Calculated properties

* N(CH3)2* + NH3* → HN(CH3)2* + NH2* on Mo(111): rev-vdW-DF2 (remark: this method missed its lab check) activation energy Ea (reference: reactants adsorbed separately) 0.70 eV
* m-hafnium dioxide, substitutional Ru on the Hf site, charge -3, spin 1/2, about C1 symmetry, nucleus: Hf with 7 O at 2.07 to 2.33 Å and 1 Ru at 2.67 Å, 2.67 Å from the atom with the most spin: HSE06 (remark: hardly checked against measurements for such a metal; this charge is never the stable one; the isotropic part lacks core polarization) hafnium-177 hyperfine interaction tensor eigenvalue closest to zero -3.47 MHz, principal component of A(¹⁷⁷Hf) with the second-largest magnitude -4.07 MHz, ¹⁷⁷Hf A-tensor eigenvalue of largest magnitude -4.95 MHz
* Ge–Y pair (neutral atoms, isolated), lowest potential curve found, separated-atom asymptote set to zero: scalar-relativistic ωB97M-V (remark: not checked against measurements) V(r = 0.7 Å) 607.1 eV, V(r = 0.8 Å) 363.1 eV, V(r = 0.9 Å) 229.5 eV, V(r = 1 Å) 149.9 eV, V(r = 1.1 Å) 99.19 eV, V(r = 1.2 Å) 65.84 eV
* Hf on Ga's site near the interface of amorphous Al2O3 on amorphous InGa3Zn2O8, 2.2 Å into the amorphous InGa3Zn2O8 from interface 1: TASK (remark: one site in one model; shallow levels aren't counted) stable defect charge from VBM to CBM of amorphous InGa3Zn2O8 1 e
* C (Fd-3m), twin lamella three spacings thick on (111), both faces together, repeated every 49 Å: HSE06 on r2SCAN geometries (remark: not checked against measurements; a shift away from the gap comes only from the repetition) theoretical decrease in band gap -0.007 eV, valence band edge shift with respect to the perfect crystal 0.034 eV, conduction band minimum relative to that of the pristine bulk 0.041 eV
* Ti(OH)3⁺ formation from gas-phase TiF(OH)3 (e⁻ + TiF(OH)3 → Ti(OH)3⁺ + F + 2e⁻): r2SCAN-D4//ωB97X-D3(BJ) (remark: not checked against measurements) reaction threshold energy from thermochemistry at 0 K 13.19 eV
* O3 adsorption on Ge(100)-2×1 with a single Cl on each atom of every dimer, coverage 0.78 per nm², reacted: split into 3 × O (on Ge), 2 O-O bonds opened: rev-vdW-DF2//r2SCAN+rVV10 (remark: not checked against measurements; other products may be lower) energy change on reactive adsorption of the gas-phase molecule (negative if exothermic) -7.98 eV
* surface reaction CH3C(CH2)C(CH3)CHO(ads) + O(ads) → CH3C(CH)C(CH3)CHO(ads) + OH(ads) on Ru(10-15): rev-vdW-DF2 length of the breaking C-H bond in the transition state 1.50 angstrom, H-O bond length in the transition state (forming bond) 1.25 angstrom, modulus of the imaginary harmonic frequency of the transition structure on a rigid slab 1598 cm-1, net Bader charge of the adsorbate at the transition state -1.29 e, ZPVE correction to the forward barrier height -0.17 eV
* H interstitial defect in amorphous In2O3, structure 1, 180 atoms per cell: HISS (remark: a learned potential made the glass; the activation energy is too high, to judge by measurements) percolation threshold energy for long-range hopping above the most stable site, charge state +1 1.22 eV
* aqueous conversion of [Ni(C5H10NO2S)(H2O)3]⁺ (octahedral, triplet, ligand bound by 1 amine N, 1 carboxyl O and 1 thioether S) to [Ni(C5H10NO2S)(H2O)4]⁺ (octahedral, triplet, ligand bound by 1 amine N and 1 thioether S), balanced by liquid water; ligand, in any protonation state: L-methioninate: r2SCAN-D4/SMD//B3LYP-D4 with no outer waters (remark: not checked against measurements) standard ΔG at 25 °C 29.2 kJ mol⁻¹
* gaseous BF3(thf)⁺, doublet, in loosely held pieces, cation of: trifluoro(tetrahydrofuran)boron: ωB97X-D3(BJ) Hirshfeld charge of the boron atom 0.45 e, lowest net atomic charge on F from Hirshfeld population analysis -0.14 e, most positive F net atomic charge by Hirshfeld partitioning -0.11 e, Hirshfeld spin population on the B atom 0.00, Hirshfeld spin population per F atom 0.00
* dinickel silicide (Ni2Si) (Pnma, no. 62), interstitial H atom: PBEsol (remark: not checked against measurements) relative formation energy of H (most stable site = 0) under extreme Ni-rich conditions, at which a native defect forms at no energy cost 0.54 eV, relative formation energy of H (most stable site = 0) under extreme Si-rich conditions, at which a native defect forms at no energy cost 0.19 eV, relative formation energy of H (most stable site = 0) at chemical potentials midway between the two limits 0.00 eV
* Al/InSe monolayer with one upper-face Se monovacancy (one Al atom, no substrate): rev-vdW-DF2 on r2SCAN+rVV10 geometries (remark: not checked against measurements; a trap on the path costs more to leave; from below, a trap on the path costs more to leave) energy barrier for penetration through the sheet from above, measured from the landing site 0.88 eV, through-sheet diffusion barrier from below, starting at the landing site 0.92 eV
* gaseous TaCl5(PH3), name: pentachloro(phosphine)tantalum: ωB97X-D3(BJ) largest angle subtended at Ta by Cl and P 176 °
* O interstitial in 2:3:1 (In:Ga:Zn) amorphous In-Ga-Zn oxide, at a site where it rests at charge 0 as a peroxide ion, with O bonded to Ga at 1.94 Å, In at 2.25 Å, Ga at 2.29 Å, and O bonded to In at 2.21 Å, In at 2.35 Å: DD-PBE0 (remark: a learned potential made the glass; not checked against measurements, and a related check on crystals missed; one site in one model) E_CBM - E(0/2-) 1.47 eV, E(0/2-) - E_VBM 2.04 eV
* the reaction Mo(NH3)Cl2* → Mo(NH2)Cl2* + H* on Mo/N-terminated β-Mo2N(001): r2SCAN+rVV10//rev-vdW-DF2 (remark: the same calculation in rev-vdW-DF2 missed its lab check; a much lower path may exist) reaction barrier measured from the adsorbed reactant 1.38 eV
* Ge-terminated Si(001)-(2×1), clean apart from the reaction site, with Ge as the top atomic layer, reaction BCl* → B* + Cl* (decomposition of an adsorbed fragment; the group's Cl moves to a surface Ge atom that is three or more bonds from its site) bridging neighbouring atoms of two dimers in one row (Ge and Ge), surface supercell of 2.36 nm²: r2SCAN+rVV10 (remark: not checked against measurements; the surface rearranged as it relaxed) reaction energy 0.91 eV, energy of reaction to the product, lowest-energy site found 0.66 eV
* La-doped polar orthorhombic ZrO2 (Pca2₁) with La on 12.5% of cation sites and charge-compensating vacancies on 3.12% of O sites, one Zr28La4O62 quasi-random supercell as a single-domain (001) film, equibiaxial strain of +2%, Voigt axes set with 1 on the long axis and 3 on the polarization vector counted from the fluorite structure: LDA (remark: not checked against measurements; the polar phase is strongly distorted) clamped-film piezoelectric coefficient d33,f along the film normal -1.93 pm/V
* lone Ni atom on a substrate-free pristine GaS single layer: RPBE on r2SCAN+rVV10 geometries (remark: not checked against measurements; a trap on the path costs more to leave) activation energy for penetration of the sheet from the site where it lands 0.83 eV
* gaseous As(OEt)2, name: diethoxoarsenic: ωB97M-V//ωB97X-D3(BJ) As 4p contribution to the orbital occupied by the extra electron at the optimized anion geometry 90 %, O 2p contribution to the orbital occupied by the extra electron at the optimized anion geometry 4 %, RMS radius of the excess-electron orbital in the relaxed anion 1.8 angstrom
* As dangling-bond centre with one As, one Ga and one In neighbour near the interface of Al2O3 and As-terminated In0.5Ga0.5As(001), d = 0.9 Å into In0.5Ga0.5As, interface 1: upper As-term. In0.5Ga0.5As(001)/Al2O3: HSE06 (remark: one site in one model) integrated spin density in charge state -1 0.00 μB, nearest-neighbour distance of the As atom (As–Ga), q = -1 2.514 angstrom, q_IAO(As), charge state -1 -0.21 e
* InGaZnO4 (amorphous, clean surface), etch step *GaBr + *O + HBr(g) → *GaBr-Br + *O-H (HBr splitting its H-Br bond; once the site has reacted with 1 HBr), at a site with one Ga that starts bonded to O at 1.83, O at 1.86, O at 1.87 and Br at 2.28 Å, 1.16 nm² cell: rev-vdW-DF2//r2SCAN+rVV10 (remark: not checked against measurements; one patch of a glass that a learned potential made) energy change on adsorption of the intact reactant (negative if bound) -0.80 eV
* gas-phase reaction Al(iPr-amd)I2 → Al(CH3)I2 + CH3CH(CH3)NC(CH3)NCHCH3, iPr-amd: N,N'-diisopropylacetamidinate: optB88-vdW//PBE0-D3(BJ) (remark: not checked against measurements) 298 K enthalpy of reaction 270.6 kJ mol⁻¹
* TiN (Fm-3m), Fe on Ti's site, rich limits set by the pure elements or spontaneous vacancies, ignoring other compounds: PBEsol on r2SCAN geometries (remark: not checked against measurements) dissolution energy of Fe from bulk Fe (Ti-rich) 2.95 eV, dissolution energy of Fe from bulk Fe (N-rich) 0.41 eV